Formula	Symmetry	Case	Method	Remark	Result
bare β-Si3N4(0001)	-	C atom (bonded to 3 H and Pt; C-Pt 2.03 Å; one of 2 alike) of intact adsorbed Pt(MeCp)Me3, coverage 0.67 per nm²	PBEsol ΔSCF on r2SCAN+rVV10 geometries	not checked against measurements; the surface is metastable, as it has a lower form; partly dissociated, with a bond stretched by over 18%; at best metastable, as a reacted form is lower	core-level C 1s binding-energy shift (relative to C bonded to 3 H and Pt in gaseous Pt(MeCp)Me3) -0.01 eV
non-crystalline In–Ga–Zn oxide with [In]:[Ga]:[Zn] = 3:1:1	-	metal atom (of those within 4 Å) whose 1s level changes most at an O vacancy (charge +2)	LAK on r2SCAN geometries	such values missed their lab check; a learned potential made the glass; some sites include a lasting rearrangement of the glass	zinc-67 quadrupolar coupling magnitude C_Q averaged across 8 sites where the atom is zinc 42.1 MHz; smallest absolute ⁶⁷Zn quadrupole coupling constant C_Q among 8 sites occupied by Zn 22.3 MHz; max abs(C_Q) of ⁶⁷Zn over 8 sites where the atom is Zn 52.6 MHz; 1σ dispersion in the magnitude of C_Q (e²qQ/h) for ⁶⁷Zn over 8 zinc sites 10.7 MHz; average of abs(C_Q) for zinc-67 over the 3 sites where it is bound to 3 O 48.5 MHz; average of abs(C_Q) for zinc-67 over the 5 sites where it is bound to 4 O 38.3 MHz
a-Ga-Zn-O (cation ratio Ga:Zn = 5:1)	-	O atom (bonded to 3 Ga at 1.84 to 1.88 Å), defect-free, quenched sample 7	r²SCAN	such values missed their lab check; a learned potential made the glass	¹⁷O quadrupole coupling constant (C_Q) 5.43 MHz; asymmetry η_Q of the quadrupole coupling tensor 0.22
the aqueous cleavage of the Ge-O bond of Ge(GeH3)2(OH)-OGeH3 (a cluster model of germanium's native oxide) by water	-	3 further explicit waters, in pure water, direct path with no adduct	ωB97M-V/SMD//B3LYP-D4	this method missed its lab check	E_elec(RC) rel. to isolated reactants -41.5 kJ mol⁻¹; electronic energy of the transition state relative to the separated reactants (Ge-O forms, Ge-O breaks and 2 H transfers) 50.7 kJ/mol; electronic energy of the post-reaction complex with respect to the separated reactants -39.1 kJ mol⁻¹
amorphous form of Ga2O3	-	Ga atom (bonded to 6 O; 3.11 Å from the defect) at interstitial H (charge -1; as a hydroxyl; nearest metals Ga at 2.5 Å, Ga at 2.5 Å, Ga at 2.8 Å, Ga at 2.9 Å and Ga at 3.1 Å)	r²SCAN	not checked against measurements; a learned potential made the glass; metals trap two of the electrons; without the cell's charged background, about 0.2 eV higher per unit of positive charge; with the core hole its sign may differ	Ga 1s XPS binding energy shift (initial-state approximation) referenced to the mean of all Ga sites in the defect-free film -0.65 eV; change in the atom's initial-state Ga 1s binding energy on introducing the defect -0.04 eV
monoclinic HfO2	P2_1/c, no. 14	Hf-site Ba adjacent to O-site S (BaHf–SO), in its lowest form at each charge	r²SCAN	not checked against measurements	V_rel (q = +2, E_F = VBM) 20.6 Å3; relaxation volume in charge state +2 with the Fermi level at the conduction band minimum 22.3 Å3; rate of change of the formation energy with equibiaxial tensile strain in (001), charge +2, Fermi level at the top of the valence band -438 meV/%; first derivative of the defect formation energy with respect to tensile strain, [100] uniaxial stress, q = +2, Fermi level pinned at the top of the valence band -118 meV/%
clean AlN(10-10) surface	-	ordered monolayer of the thiol C11H25NS (R-SH → RS* + H*, R = 11-aminoundecyl, H* on a surface anion), 2.59 molecules per nm², 2 per cell	BEEF-vdW on rev-vdW-DF2 geometries	this kind of calculation missed its lab check; such changes were mostly too negative	work function shift ΔΦ on coating (vacuum-level step, excluding band bending) -1.34 eV
SiO2-covered 4H-SiC(1-100)	-	C atom (bonded to 1 O at 1.52 Å and 3 Si at 1.89 to 1.93 Å; 2.1 Å from the defect's centre; 0.3 Å into the 4H-SiC from the interface) at interstitial H (charge +1; 1.3 Å into the amorphous SiO2 from the interface) in a stack	r2SCAN ΔSCF on HSE06 geometries	atoms' shifts narrowly missed their lab check; one small model of the interface	C 1s XPS chemical shift from the mean binding energy in the defect-free 4H-SiC interior 2.77 eV
4H-SiC	P63mc	Mg on Si's site next to Ti on Si's site, 4H polytype, charge -2, C1 symmetry, local vibrational mode: the highest of 5, mostly of atoms other than the defect's Mg	r²SCAN	may lie within the host's longitudinal optical band	harmonic wavenumber ν̃ 970 cm^-1
As vacancy–H complex in the interface region of Al2O3 on the As-terminated (001) surface of GaAs	-	0.7 Å into the GaAs from interface 1, the upper As-terminated (001) face of GaAs against Al2O3	HISS	one site in one model; one charge is only metastable; its depth differs with its charge; the same calculation in HSE06 missed its lab check	energy of the +2/0 transition level relative to the valence-band edge of GaAs -0.07 eV; energy of the +1/0 transition level relative to the valence-band edge of GaAs -0.98 eV
Na on Zr's site in amorphous Ru50Zr50	-	mean over sites	PBEsol on r2SCAN geometries	not checked against measurements; a learned potential made the glass; only 1 site gave a value	substitution energy relative to bulk Na and bulk Zr 2.87 eV
clean Ir(111) surface	-	band of the antisymmetric deformation of CH3 bonded to N (the lower in wavenumber of 2 such; 2 modes per cell) at the reacting site before the step SiMe3* → SiMe2* + Me* (earlier: SiMe3(NMe2) dissociates at its bond to NMe2), 1.0 nm² cell	rev-vdW-DF2	such values missed their lab check in r2SCAN+rVV10	intensity-weighted ⟨ν̃_harm⟩ 1360 cm^-1
non-crystalline In–Ga–Zn oxide with [In]:[Ga]:[Zn] = 1:3:6	-	O atom (neighbours Ga at 1.83 Å (which has 4 O), Zn at 1.93 Å (4 O), Zn at 1.93 Å (4 O)), defect-free, quenched sample 7	r2SCAN ΔSCF	not checked against measurements; a learned potential made the glass	O 1s XPS binding energy shift vs. the mean over O atoms in the defect-free film -0.07 eV
CF2 on the monoclinic ZrO2(-111) facet, hydroxylated with 2.3 terminal and 2.3 bridging OH per nm² and carrying 2.3 H2O per nm²	-	coverage 0.75 per nm², reacted: CHF2 (with H from the surface, on O and Zr)	r2SCAN+rVV10	not checked against measurements; other products may be lower	reactive adsorption energy relative to the gas-phase molecule (negative = exothermic) -3.45 eV
α-cristobalite SiO2(101) with 4.9 single silanols per nm²	-	Si atom (in C5H14OSbSeSi; bonded to 3 C and Se) of the adsorbed product of the step O-Sb(OEt)2* + Se(SiMe3)2 → O-Sb(OEt)(Se(SiMe3))* + SiMe3(OEt) (earlier: Sb(OEt)3 binds at O-H and loses OEt as EtOH), coverage 0.61 per nm²	PBEsol ΔSCF on r2SCAN+rVV10 geometries	its lab check passed, but had no case like this; the product may have lower forms; less sure, as electrons probably drifted into a level that the hole pulls down	BE(Si 2p3/2) relative to E_vac of the surface prior to adsorption (single-line experimental calibration) 106.05 eV; Si 2p3/2 binding energy shift relative to the substrate peak -2.35 eV
CO2 adsorbed on Si(100)-(2×1), with one F on each dimer atom	-	coverage 0.85 per nm², reacted: 1 of its O on 1 Si, its C on 1 Si, inserted into a surface bond, and in the surface 1 Si-Si bond opened	rev-vdW-DF2//r2SCAN+rVV10	not checked against measurements; other products may be lower	reactive adsorption energy relative to the gas-phase molecule (negative = exothermic) -0.51 eV
aqueous species WO2(C6H4O2)2²⁻	-	octahedral, singlet, ligand bound by 4 phenolic O; ligand, in any protonation state: catecholate	B3LYP-D4/C-PCM with 12 explicit outer waters	-	average W–O_phenol distance 2.058 Å; d_avg(W=O) 1.776 Å; number of solute–H···OH₂ hydrogen bonds to the outer waters 0.00; number of hydrogen bonds accepted from outer-sphere water molecules 8
CH3CH2I(a) → C2H5(a) + I(a) on the Cu(111) facet	-	-	RPBE//rev-vdW-DF2	not checked against measurements	ΔE of reaction with adsorbates at infinite separation -0.43 eV
h-BN	-	antisite B on the N sublattice adjacent to N-site C (BN–CN), at the measured lattice, charge -1, atom: B with 3 B at 1.57 to 1.60 Å, part of the defect	r²SCAN	-	B Bader charge q (ground state) 0.67 e; Bader charge difference Δq of B (defective minus pristine crystal) -1.55 e
the reaction HCOOH* + I* → HCOO* + HI* on Mo(321) precovered with 5.4 I per nm²	-	1.11 nm² cell	rev-vdW-DF2	not checked against measurements; the layer rearranges into a higher form than its reference, and a lower one may exist	ΔE of reaction with adsorbates at infinite separation 0.44 eV
bixbyite In2O3	Ia-3	Au on In's site, on the In site with 6 O neighbours at a mean 2.19 Å, net spin 1 μB at charge +1 and 0 μB at charge 0, in a metastable form at charge +1	DD-r2SCAN	one charge is never the lowest (negative U); such values missed their lab check	ΔE_rel at q = +1, initial geometry q = 0 0.90 eV; Huang–Rhys factor for lattice relaxation after the charge-state change 0 → +1, evaluated in charge state +1 26; energy of the effective phonon mode at charge +1, 1D configuration coordinate for the +1/0 transition 29 meV; ΔE_rel at q = 0, initial geometry q = +1 1.11 eV; Huang–Rhys factor for lattice relaxation after the charge-state change +1 → 0, evaluated in charge state 0 35; energy of the effective phonon mode at charge 0, 1D configuration coordinate for the +1/0 transition 28 meV
α-Al2O3	R-3c	Zn on Al's site next to interstitial H, charge +1, spin 1/2, about C1 symmetry, nucleus: H with 1 O at 0.99 Å, part of the defect, 2.52 Å from the atom with the most spin	r2SCAN on HSE06 geometries	-	isotropic hyperfine constant a of the ¹H nucleus 0.41 MHz; electron–nuclear dipolar coupling A_dip of ¹H (A∥ = A_iso + 2A_dip) 2.75 MHz; Voronoi spin population of the atom -0.001 electrons
a shorted capacitor of wurtzite AlN (0001) between Al(111) electrodes	-	12 cation planes thick, fcc Al strained to fit the film, abrupt single-domain model, at the interface that the polarization points away from	r2SCAN+rVV10	not checked against measurements; an electrode reconstructed	distance between the film's outermost cation plane and the first electrode plane 2.86 Å; interface-plane rumpling on the electrode side 2.01 Å; net Bader charge on the half of the electrode adjacent to the interface 6.88 e/nm²; average net Bader charge of the outermost N in the film -2.41 e; greatest out-of-plane protrusion of the film's N atoms past its interfacial cation layer 0.61 Å
tetragonal SrTiO3	I4/mcm	Mg on Ti's site next to interstitial H, charge 0, spin 1/2, about C1 symmetry, nucleus: O with 2 Ti at 1.95 to 1.98 Å and 3 Sr at 2.61 to 2.77 Å, 2.68 Å from the atom with the most spin	DD-PBE0 on HSE06 geometries	this charge is never the stable one; some of the distortion may be the host's own	¹⁷O hyperfine coupling (A_xx + A_yy + A_zz)/3 -7.38 MHz; anisotropic ¹⁷O hyperfine coupling constant b (A∥ = a + 2b) -10.1 MHz; ¹⁷O C_Q -1.41 MHz; Voronoi spin population of the atom 0.059 electrons
C-doped BP (F-43m, 6.25% of P sites substituted, 2.7×10²¹ cm⁻³)	-	periodic array of neutral dopants, at the undoped r2SCAN lattice, no spin-orbit coupling	HSE06 on r2SCAN geometries	not checked against measurements	impurity potential seen by holes 0.48 eV from E_V at a crystal momentum transfer of 0.98 Å⁻¹ (rms matrix element × V_cell) 3 eV Å³
cleavage of the Si–Ge bond by HF in water for the Si(GeH3)(SiH3)(OH)-GeH3 cluster model of SiGe	-	3 further explicit waters, etchant at 1 mol/L, associative path	ωB97M-V/C-PCM//B3LYP-D4	this method missed its lab check; ωB97M-V's barriers for Ge and SiGe are far above those from measured etch rates	free energy of activation ΔG_act (25 °C, max. rise from reactants or any prior minimum) 85.8 kJ mol⁻¹; log10(k_Eyring/s⁻¹) per bond at 25 °C with 1 mol/L etchant -2.2
Mg3CdTe4	P-43m, no. 215	Mg-site Sb (SbMg), an ordered alloy	r2SCAN+rVV10 with HSE06 band edges	spin-orbit coupling matters here, and is left out; a charge may not be stable; the host's gap may be too narrow	(2+/+) thermodynamic transition level above the valence band edge 0.29 eV; (2+/+) thermodynamic transition level below the conduction band edge 2.47 eV
GaSb(110) surface without adsorbates	-	reaction AsH3(g) → AsH2* + H* (dissociative adsorption; AsH2 goes to the Ga atom and H to the Sb atom) at two bonded surface atoms (bare Ga and bare Sb), 1.58 nm² cell	transition-state theory on HSE06-D3(BJ)//r2SCAN+rVV10	r2SCAN+rVV10 missed its lab check on barriers	log10 of the reaction rate per free site in s⁻¹ from the gas at 1 Torr and 400 °C 0.2; log10 of the reaction rate per free site in s⁻¹ from the gas at 1 Torr and 550 °C 0.7; log10 of the reaction rate per free site in s⁻¹ from the gas at 1 Torr and 700 °C 1.1; base-10 logarithm of the rate constant (s⁻¹) at 400 °C, with the adsorbed state as the initial state 4.5; base-10 logarithm of the rate constant (s⁻¹) at 550 °C, with the adsorbed state as the initial state 6.0; base-10 logarithm of the rate constant (s⁻¹) at 700 °C, with the adsorbed state as the initial state 7.0
amorphous In-Ga-Zn oxide (In:Ga:Zn = 3:2:1)	-	Ga atom (with a share of the trapped electrons; neighbours O at 1.85, 1.89 and 2.02 Å; nearest metal In at 2.63 Å; 1.53 Å from the defect) at an O vacancy (charge 0; the missing O was bonded to 1 In and 2 Ga; nearest metals Ga at 1.5 Å, In at 1.9 Å, Ga at 2.2 Å, Ga at 3.4 Å and Ga at 3.5 Å)	HSE06 ΔSCF on r2SCAN geometries	not checked against measurements; a learned potential made the glass	Ga 2p XPS binding energy shift vs. the mean over Ga atoms in the defect-free film -0.64 eV
Sc-doped polar orthorhombic Hf0.75Zr0.25O2 (Pca2₁) with Sc on 12.5% of cation sites and charge-compensating vacancies on 3.12% of O sites	-	stress-free, one quasi-random Hf21Zr7Sc4O62 cell, uniform polarization reversal through the tetragonal structure	r2SCAN+rVV10	-	volume per cation at the transition state 33.10 Å3; computed bandgap energy (at the transition state) 4.50 eV
solid In(tBu)3	-	molecular crystal, space group P21/c, 4 formula units per primitive cell	r2SCAN-D4//rev-vdW-DF2	the same calculation in rev-vdW-DF2 missed its lab check on differences between like compounds; melting and decomposition are ignored; this method overstates metal-organics' vapor pressures, on average over tenfold; a very soft mode may overstate the entropy and pressure	log10 vapour pressure (Pa) at 0 °C 1.3; log10 vapour pressure (Pa) at 25 °C 2.6; log10 vapour pressure (Pa) at 50 °C 3.7; log10 vapour pressure (Pa) at 100 °C 5.5; T_sub at a vapor pressure of 1 Torr 289 K
an O vacancy near the interface of HfO2/SiO2 on Si(110)	-	4.8 Å into the amorphous HfO2 from interface 2, the first interface of SiO2 with HfO2, total charge +1, reaction: H in the O vacancy → the vacancy + H on a nearby anion	HISS	one path at one site in one model; not checked against measurements	forward reaction barrier 3.02 eV